formula; space group; functional; density of states at the Fermi level [per eV per atom]
V3O4F2; P-1; r2SCAN+U; 0.031
monoclinic Pd₂ScSi₃; C2/m; r2SCAN; 0.44
monoclinic Ce₂GaRh₂; C2/c; r2SCAN; 1.19
VS2; R-3m; r2SCAN+rVV10; 0.17
monoclinic La₂Pd₃Sn₂; C2/m; r2SCAN; 0.39
orthorhombic BaBi₂CaHg; Cmc2₁; r2SCAN+rVV10; 0.003
rhombohedral Ba₂FeO₆Pt; R3̄m; r2SCAN+U; 0.33
NbMn2Rh3; Cmmm; r2SCAN; 0.46